{"formula": "Sr3Mg4Au4", "sg": "Immm", "xc": "LDA", "density of states within about 0.4 eV of the Fermi level [states/eV per atom]": 0.477}
{"formula": "ordered Sn0.1875Ge0.4375Si0.375", "sg": "#160", "xc": "LC-ωPBE", "computed widest gap near the Fermi level [eV]": 4.243, "computed gap between filled and empty levels [eV]": 4.243}
{"formula": "PdSe3Sn", "sg": "#12", "xc": "HSE06", "computed widest gap near the Fermi level [eV]": 1.446, "computed gap between filled and empty levels [eV]": 1.446}
{"formula": "Co2Ni3Pt4", "sg": "#12", "case": "(100) slab, 12.2 Å film", "xc": "PBEsol", "surface energy [J/m²]": 2.4}